First-principles data

F-43m CuI(110) on R-3m CuGaO2(01-12), fit 2 / r2SCAN+rVV10 / interface separation energy 0.537 J m⁻² / shortest nearest-neighbour distance across the interface 2.10 Å / interfacial dipole 0.236 eV
Fm-3m LaS(100) on Pm-3m RuAl(110), fit 2 / r2SCAN+rVV10 / interface separation energy 2.34 J m⁻² / shortest nearest-neighbour distance across the interface 2.49 Å / work function difference (LaS minus RuAl) -2.80 eV